monoclinic AuAsTe (100) [C2/m, no. 12], 11.5 Å film by r2SCAN meta-GGA => surface energy 0.38 J/m2
triclinic Zn3Sb2 (100) [P-1, no. 2], 4.2 Å film by r2SCAN meta-GGA => surface energy 0.34 J/m2
orthorhombic Ag3SF2 (010) [Immm, no. 71], 4.9 Å film by PET-MAD-S 1.6 (machine-learned potential) => surface energy 0.47 J/m2
tetragonal CeScSb (001) [I4/mmm, no. 139], 8.1 Å film by r2SCAN meta-GGA (remark: doubtful: it includes the strain energy of another functional's geometry) => surface energy 0.65 J/m2
monoclinic MnCoPt2Ni2 (001) [P2/m, no. 10], 12.7 Å film by r2SCAN meta-GGA => surface energy 1.37 J/m2
half-Heusler VRuSb (110), 12.7 Å film by r2SCAN+rVV10 => surface energy 2.07 J/m2
rhombohedral LaIr2PdAl4 (10-10) [R-3m, no. 166], 3.7 Å film by r2SCAN+SOC (remark: doubtful: it includes the strain energy of another functional's geometry) => surface energy 1.68 J/m2
MgHgTe2 [Pmn21], (100) surface, 9.2 Å film by HSE06 hybrid DFT => surface energy 0.23 J/m2
tetragonal Sc5RhAu4 (110) [P4/mmm, no. 123], 7.0 Å film by HSE12s (remark: doubtful: it includes the strain energy of another functional's geometry) => surface energy 1.26 J/m2
LaAu3As2 [P-1], (100) surface, 8.4 Å film by PET-OMAD-S (machine-learned potential) => surface energy 0.61 J/m2
Ta5Ni8 [R-3m], (10-11) surface, 12.2 Å film by r2SCAN meta-GGA => surface energy 2.69 J/m2
Mg4Ag3 [I4/mmm], (100) surface, 8.3 Å film by HISS (remark: doubtful: it includes the strain energy of another functional's geometry) => surface energy 1.00 J/m2
hexagonal La6AlTe2 (10-10) [P-62m, no. 189], 7.5 Å film by HISS (remark: doubtful: it includes the strain energy of another functional's geometry) => surface energy 0.66 J/m2
Ni6Zn2Ge [P-62m], (10-10) surface, 5.9 Å film by r2SCAN+rVV10 => surface energy 2.24 J/m2
hexagonal Mn3Fe (10-11) [P6_3/mmc, no. 194], 11.5 Å film by MEAM (force field) => surface energy 1.79 J/m2
tolovkite (IrSbS), (001) surface plane, 6.0 Å film by PET-OMat-S (machine-learned potential) => surface energy 0.98 J/m2
cubic HfNbMnCo (110) [F-43m, no. 216], 4.3 Å film by r2SCAN meta-GGA => surface energy 2.07 J/m2
orthorhombic CaYIr2Ga (010) [Imm2, no. 44], 8.6 Å film by BEEF-vdW (remark: doubtful: it includes the strain energy of another functional's geometry) => surface energy 1.37 J/m2
tetragonal KLiS (100) [P4/nmm, no. 129], 4.3 Å film by r2SCAN meta-GGA => surface energy 0.39 J/m2
cubic LaCrF6 (001) [Fm-3m, no. 225], 12.6 Å film by r2SCAN meta-GGA => surface energy 0.57 J/m2
orthorhombic Cd4ZnSTe4 (100) [Imm2, no. 44], 6.7 Å film by PET-MAD-S 1.6 (machine-learned potential) (remark: doubtful: the cells may differ in a second way, such as a distortion that only some of them made, so their differences needn't come from the stated change) => surface energy 0.34 J/m2
InAl3P4 [Cm], (010) surface, 9.8 Å film by r2SCAN+D4 => surface energy 0.95 J/m2
ScZrPSe [R3m], (11-20) surface, 3.7 Å film by HISS (remark: doubtful: it includes the strain energy of another functional's geometry) => surface energy 1.21 J/m2
tetragonal Hf2VZn (110) [P4/mmm, no. 123], 20.8 Å film by HSE06 hybrid DFT (remark: doubtful: it includes the strain energy of another functional's geometry) => surface energy 0.09 J/m2